First-principles data

- RbPO3 in P21/c, (001) surface, 12.0 Å film: DFT (r2SCAN) conduction band minimum below the vacuum level 0.65 eV
- C<sub>2</sub>SSc<sub>4</sub>Te in No. 38: PET-OMAD-S (machine-learned potential) V/N 16.2 A^3/atom